DFT results

| Crystal | Case | Theory | Remark | Result |
|---|---|---|---|---|
| bare Ru(0001) | Cl atom (in ClSi; bonded to Si) of reacted SiH3Cl (split into ClSi (on Ru) and 3 × H (on Ru)), coverage 0.99 per nm² | r²SCAN+rVV10 | other products may be lower | bond length Cl-Si 2.04 Å; height above the adsorbate-free surface's top heavy atom 3.8 Å |
| bare Mo(110) | Cl atom (in ClSi; bonded to Si) of reacted SiCl4 (split into ClSi (on Mo) and 3 × Cl (on Mo)), coverage 0.89 per nm² | r²SCAN+rVV10 | other products may be lower | bond length Cl-Si 2.06 Å; height above the adsorbate-free surface's top heavy atom 3.9 Å |
| dehydrated amorphous SiO2 with strained, exposed Si sites and 1.4 free OH/nm² | Cl atom (bonded to Si of the surface) of reacted AlCl3 (split into AlCl2 (on O) and Cl (on Si)), at a coverage of 0.69/nm² | r²SCAN+rVV10 | one small patch, and a learned potential made the glass; the surface is metastable, as it has a lower form; other products may be lower | bond length Cl-Si (to the surface) 2.02 Å; height above the adsorbate-free surface's top heavy atom 0.5 Å |